DFT results

## Ta2Al3 (C2/m)
r2SCAN results
electrons per atom (filled shells, Ta 5d): 4.2
band centre from the Fermi level (filled shells, Ta 5d): -2.07 eV
electrons per atom (filled shells, Al 3p): 2.2
band centre from the Fermi level (filled shells, Al 3p): -3.54 eV

## ordered Cs1.5K0.5CdBr4 (P-3m1)
HSE06 results
theoretical least direct gap: 4.67 eV
theoretical band gap with spin-orbit coupling: 4.50 eV
theoretical least direct gap with spin-orbit coupling: 4.50 eV

## stannite Cu2CdSiTe4
r2SCAN+rVV10 results
distance to the next valence band: 0.00 eV

## SrMg3Ni (Pm-3m)
r2SCAN results
elastic constant (C11): 98.3 GPa
elastic constant (C12): 10.9 GPa
elastic constant (C44): 12.3 GPa

## Ti10CuSb5 (I422)
r2SCAN results
states at the Fermi level per eV per atom of its element (Ti 3d): 0.93
states at the Fermi level per eV per atom of its element (Cu 3d): 0.16
states at the Fermi level per eV per atom of its element (Sb 5s): 0.007
states at the Fermi level per eV per atom of its element (Sb 5p): 0.064

## KSr2OsO5 (Immm), 189Os Mössbauer effect
r2SCAN results
isomer shift against a source of ¹⁸⁹Ir (Os): 0.00 mm/s

## RaCeN2 (P63/mmc)
r2SCAN results
hole mass (in the ab plane): 1.1 m_e
hole mass (along c): 1.0 m_e

## BaGdCuSe3 (Cmcm)
r2SCAN+rVV10 results
mean Bader basin volume (Ba): 26.6 Å³
mean Bader basin volume (Gd): 16.9 Å³
mean Bader basin volume (Cu): 14.7 Å³
mean Bader basin volume (Se): 32.2 Å³

## C8H15B9O2Ru (P21)
r2SCAN+rVV10 results
electrons per atom (filled shells, C 2p): 2.7
band centre from the valence band top (filled shells, C 2p): -5.09 eV
electrons per atom (filled shells, O 2p): 4.4
band centre from the valence band top (filled shells, O 2p): -5.76 eV

## Y2Au2In (P4/mbm)
r2SCAN results
mean Bader charge (Y): 1.76 e
mean Bader charge (Au): -1.58 e
mean Bader charge (In): -0.36 e

## Nb3Zn3N (Fd-3m)
r2SCAN results
states at the Fermi level per eV per atom of its element (Nb 4d): 1.06
states at the Fermi level per eV per atom of its element (Zn 3d): 0.021
states at the Fermi level per eV per atom of its element (N 2p): 0.17

## TiFeRhIn (F-43m)
r2SCAN results
volume: 15.2 Å³/atom